Calculated properties

1. SnGeSi (space group C2/m): GGA-PBEsol shortest distance between non-H atoms 2.351 Å
2. Sn2SiGe3 (space group Cm): GGA-PBE shortest distance between non-H atoms 2.437 Å
3. ordered Ge₀.₇₅Sn₀.₂₅ (space group P2₁/m): GGA-PBEsol shortest distance between non-H atoms 2.479 Å
4. Ge₂Si (space group C2/c): r²SCAN shortest distance between non-H atoms 2.359 Å